We ran HSE06 on r2SCAN geometries on an O atom (bonded to 3 Ga; 2.91 Å from the defect) at an O vacancy (charge +2; the missing O was bonded to 3 In; nearest metals In at 1.9 Å, In at 2.3 Å, In at 2.3 Å, Ga at 3.0 Å and Ga at 3.5 Å) in amorphous InGaZnO4 (cooled at 3 K/ps) (remark: such values missed their lab check; a learned potential made the glass) and found that its NQCC C_Q for ¹⁷O is 5.36 MHz.